Simulation summary

SOGGA gives BaVP2 (P4/nmm, no. 129) a magnetic moment per atom of 0.09 Bohr magnetons per atom.
TASK gives HgZn3S4 (P3m1) (+1% biaxial strain in the (0001) plane) a CBM effective mass of 0.24 mₑ.
HSE06 gives CdBe4S2Se3 (Imm2) (remark: doubtful) a CBM effective mass of 0.48 mₑ.
SevenNet-l3i5 (machine-learned potential) predicts that Fe4CoTl5 (P4/mmm) has a minimum optical phonon frequency ω_min at the Γ point (imaginary modes negative) of 33.42 cm-1.
HSEsol predicts that AlB3N3P (Amm2, no. 38) has an electronic DOS in a window of about ±0.2 eV centered on the Fermi energy of 0.101 states/eV per atom.
PBEsol predicts that K3Ag2AuAs2 (P1) has an orientationally averaged effective hole mass (harmonic average) of 0.411 mₑ and a ΔE relative to the C2/m configuration of 1.447 meV atom⁻¹.
PBEsol predicts that Be3HgZn3S7 (R3m, no. 160) has a V/N of 17.8 Å3/atom.
PET-MAD-S 1.6 (machine-learned potential) gives Cd6STeSe4 (C2/m) (remark: without LO-TO splitting) a highest-frequency Γ mode without LO–TO splitting of 212 cm-1.